Computed values

compound & case & method & remark & result \\
\hline
bare Co(0001) surface & C atom (bonded to 3 C and Pt) of intact adsorbed Pt(MeCp)Me3, areal coverage of 1.19 per square nanometer & r2SCAN+rVV10 & at best metastable, as a reacted form is lower & shortest C-C bond distance 1.41 Å; maximum C–C bond length 1.49 Å; bond length d(C-Pt) 2.33 Å; height above the topmost non-hydrogen atom of the adsorbate-free surface 3.0 Å \\
Ru(0001) fully covered with fcc-site H & C atom (in a molecule with no bond to the surface; bonded to 3 C and Ru; one of 2 alike) of intact adsorbed Ru(EtCp)2, areal coverage of 0.99 per square nanometer & r2SCAN+rVV10 & - & shortest C-C bond distance 1.43 Å; maximum C–C bond length 1.49 Å; bond length d(C-Ru) 2.19 Å; height above the topmost non-hydrogen atom of the adsorbate-free surface 4.7 Å \\
clean GaAs(110) slab & C atom (bonded to 3 C) of intact adsorbed Pt(MeCp)Me3, areal coverage of 0.74 per square nanometer & r2SCAN+rVV10 & partly dissociated, with a bond stretched by over 18% & shortest C-C bond distance 1.41 Å; maximum C–C bond length 1.49 Å; height above the topmost non-hydrogen atom of the adsorbate-free surface 2.5 Å \\
Mo(110), with half a layer of O in threefold hollows (2×1) & C atom (in C11H19O2; bonded to 4 C; one of 2 alike) of reacted 2,2,6,6-tetramethyl-3,5-heptanedione (enol) (split into C11H19O2 (on Mo) and H (on O)), coverage 0.55 per nm² & r2SCAN+rVV10 & other products may be lower & shortest C-C bond distance 1.52 Å; maximum C–C bond length 1.54 Å; height above the topmost non-hydrogen atom of the adsorbate-free surface 2.8 Å \\